DFT results

We ran HSE06 on osmium replacing silicon in 4H-SiC (4H polytype, charge +1, spin 1/2, on the quasi-cubic site of Si, about Cs symmetry, nucleus: C with 3 Si at 1.90 to 1.91 Å and 1 Os at 1.98 Å, 1.98 Å from the atom with the most spin, mean of 3 alike) and found that its isotropic HFCC for ¹³C is -11.4 MHz, its b(¹³C) (where A∥ = a + 2b) is 3.75 MHz, its N↑ − N↓ in the atom's Voronoi cell is 0.029 electrons, its s-projected spin magnetization within the atom's PAW sphere is -0.001 electrons and its Np↑ − Np↓ in the atom's PAW sphere is 0.007 electrons. When Mg on C's site next to a vacancy of C in C [Fd-3m] (charge -1, spin 3/2, about C2h symmetry, nucleus: C with 3 C at 1.49 to 1.51 Å and 1 Mg at 2.09 Å, with the most spin, mean of 4 alike) is calculated with HSE06 (remark: the ground state is unsure), the isotropic HFCC for ¹³C is 48.0 MHz, the b(¹³C) (where A∥ = a + 2b) is 16.0 MHz, the N↑ − N↓ in the atom's Voronoi cell is 0.420 electrons, the s-projected spin magnetization within the atom's PAW sphere is 0.028 electrons and the Np↑ − Np↓ in the atom's PAW sphere is 0.261 electrons.